Task: estimate the rev-vdW-DF2 result for Ta(NH)I4 on N-terminated ε-TaN(10-11).
Answer: shortest Ta–N bond length between adsorbate and surface 2.02 Å, minimum Ta-Ta bond length between adsorbate and surface 2.89 Å, shortest I–Ta bond length between adsorbate and surface 2.82 Å, shortest N–Ta bond length between adsorbate and surface 2.19 Å, length of the longest Ta-I bond within the adsorbed species 3.08 Å and d_Ta–N of the adsorbed species 2.02 Å